r2SCAN meta-GGA run on Tb5Ga3 in I4/mcm, #140 finished: bulk modulus = 60 GPa
r2SCAN meta-GGA run on Sc3Zn2In4 in C2/m finished: bulk modulus = 76 GPa
r2SCAN meta-GGA run on SrSeO3 (strontium selenite) in P2_1/c, #14 finished: bulk modulus = 53 GPa
r2SCAN meta-GGA run on MnRh4CuAl2 in P4/mmm finished: bulk modulus = 205 GPa